Simulation summary

Crystal; Symmetry; Functional; Result
C5H10CuO6; P21; HSE06; largest unsigned sphere-projected magnetic moment among copper sites 0.77 μB
CuO6PtTe; C2/c, #15; r²SCAN; conduction-band effective mass 3.80 m₀